DFT-r2SCAN run on trigonal Mo2Al2Fe2O13 [P312] finished: density ρ = 4.13 g/cm^3, atomization energy per atom = 5.49 eV per atom
DFT-r2SCAN run on luzonite Cu3AsS4 finished: ΔE_f = -0.3 eV per atom; vs experiment: Cu3AsS4 (phase not stated): formation enthalpy = -172.2 kJ/mol (298 K, EMF)
r²SCAN+rVV10 run on tetragonal MoMn2O6 [P42/mnm] finished: computed E_gap = 0.6 eV
DFT-HSE06 run on ceria (CeO2) finished: computed E_gap = 3.5 eV; vs experiment: band gap = 3.2 eV (bulk)